First-principles data

According to r2SCAN on HSE06 geometries, Cl on O's site next to Sr on Zr's site in monoclinic ZrO2 in P21/c (charge -2, spin 1/2, on the O site with 3 Zr at a mean 2.09 Å, about C1 symmetry, nucleus: Zr with 7 O at 2.05 to 2.27 Å, 5.57 Å from the atom with the most spin) (remark: not checked against measurements) has a quadrupole coupling eQVzz/h of ⁹¹Zr of -25.6 MHz.
According to DD-PBE0 on HSE06 geometries, the W-Al pair (W_Hf–Al_Zr) in ordered Hf₀.₅Zr₀.₅O₂ in Pc, monoclinic (polar orthorhombic phase, Hf and Zr in alternate (001) planes, charge +2, spin 1/2, about C1 symmetry, nucleus: Zr with 7 O at 2.05 to 2.53 Å, 2.53 Å from the atom with the most spin) has a quadrupole coupling eQVzz/h of ⁹¹Zr of -38.4 MHz and a net spin on the atom (in its Voronoi cell) of -0.004 electrons.